DFT results

r²SCAN gives tungsten mononitride (WN) (Cm) a W 5d electron count per atom (filled states) of 4.2, a normalized first moment of the occupied W 5d projected density of states about EF of -3.84 eV, a N 2p electron count per atom (filled states) of 4.1 and a normalized first moment of the occupied N 2p projected density of states about EF of -5.65 eV.
r²SCAN gives CoCrMn₂ (P4/mmm) a Cr 3d electron count per atom (filled states) of 5.1, a normalized first moment of the occupied Cr 3d projected density of states about EF of -2.50 eV, a Mn 3d electron count per atom (filled states) of 5.7, a normalized first moment of the occupied Mn 3d projected density of states about EF of -2.50 eV, a Co 3d electron count per atom (filled states) of 7.9 and a normalized first moment of the occupied Co 3d projected density of states about EF of -1.85 eV.
r²SCAN predicts that Ag₃F₂O (Pnma) has an Ag 4d electron count per atom (filled states) of 9.7, a normalized first moment of the occupied Ag 4d projected density of states about EF of -2.56 eV, an O 2p electron count per atom (filled states) of 5.0, a normalized first moment of the occupied O 2p projected density of states about EF of -3.48 eV, a F 2p electron count per atom (filled states) of 5.7 and a normalized first moment of the occupied F 2p projected density of states about EF of -4.40 eV.
r²SCAN predicts that AgCa₂ (C2/m) has an Ag 4d electron count per atom (filled states) of 9.9 and a normalized first moment of the occupied Ag 4d projected density of states about EF of -5.14 eV.
r²SCAN+U gives AlNiO₈W₂ (P1) a Ni 3d electron count per atom (filled states) of 8.2, a VBM-referenced center of mass of the occupied Ni 3d partial DOS of -3.89 eV, an Al 3p electron count per atom (filled states) of 0.6, a VBM-referenced center of mass of the occupied Al 3p partial DOS of -6.57 eV, a W 5d electron count per atom (filled states) of 3.1 and a VBM-referenced center of mass of the occupied W 5d partial DOS of -5.90 eV.
r²SCAN gives La₂NiRh₂ScSn₃ (Amm2) a Sn 5p electron count per atom (filled states) of 2.8 and a normalized first moment of the occupied Sn 5p projected density of states about EF of -2.77 eV.
r²SCAN predicts that Ir₂MgSi₂ (I4/mmm) has an Ir 5d electron count per atom (filled states) of 8.3, a normalized first moment of the occupied Ir 5d projected density of states about EF of -3.73 eV, a Si 3p electron count per atom (filled states) of 2.7 and a normalized first moment of the occupied Si 3p projected density of states about EF of -5.55 eV.
r²SCAN gives NiPd₁₄Sb (Amm2) a Sb 5p electron count per atom (filled states) of 3.1 and a normalized first moment of the occupied Sb 5p projected density of states about EF of -5.08 eV.
r²SCAN predicts that GaPtRh₂Sc₄ (R3̄m) has a Ga 4s electron count per atom (filled states) of 1.3, a normalized first moment of the occupied Ga 4s projected density of states about EF of -6.79 eV, a Ga 4p electron count per atom (filled states) of 2.6 and a normalized first moment of the occupied Ga 4p projected density of states about EF of -2.60 eV.
r²SCAN+rVV10 predicts that P₃Sr₅ (C2/m) has a P 3p electron count per atom (filled states) of 4.9 and a normalized first moment of the occupied P 3p projected density of states about EF of -2.65 eV.
r²SCAN gives MgSr₃Zn (Cmcm) a Zn 3d electron count per atom (filled states) of 10 and a normalized first moment of the occupied Zn 3d projected density of states about EF of -7.04 eV.
r²SCAN gives Li2AgF4 (C2/c) an Ag 4d electron count per atom (filled states) of 9.3, a VBM-referenced center of mass of the occupied Ag 4d partial DOS of -2.44 eV, a F 2p electron count per atom (filled states) of 5.7 and a VBM-referenced center of mass of the occupied F 2p partial DOS of -2.84 eV.
r²SCAN predicts that Ga₃Pt₂RuSc₃ (P6̄2m) has a Ga 4s electron count per atom (filled states) of 1.2, a normalized first moment of the occupied Ga 4s projected density of states about EF of -6.76 eV, a Ga 4p electron count per atom (filled states) of 2.3 and a normalized first moment of the occupied Ga 4p projected density of states about EF of -2.92 eV.
r²SCAN predicts that Ag₂AuSr (Cmcm) has an Ag 4d electron count per atom (filled states) of 9.9, a normalized first moment of the occupied Ag 4d projected density of states about EF of -4.70 eV, an Au 5d electron count per atom (filled states) of 9.8 and a normalized first moment of the occupied Au 5d projected density of states about EF of -4.46 eV.
r²SCAN gives Nb5W4Rh (P4/mmm) a Nb 4d electron count per atom (filled states) of 4.2, a normalized first moment of the occupied Nb 4d projected density of states about EF of -2.47 eV, a W 5d electron count per atom (filled states) of 4.9, a normalized first moment of the occupied W 5d projected density of states about EF of -2.19 eV, a Rh 4d electron count per atom (filled states) of 8.2 and a normalized first moment of the occupied Rh 4d projected density of states about EF of -3.42 eV.
r²SCAN gives Ce₂NiO₂Se₂ (P4̄m2) an O 2p electron count per atom (filled states) of 4.7, a normalized first moment of the occupied O 2p projected density of states about EF of -4.33 eV, a Se 4p electron count per atom (filled states) of 4.6 and a normalized first moment of the occupied Se 4p projected density of states about EF of -3.34 eV.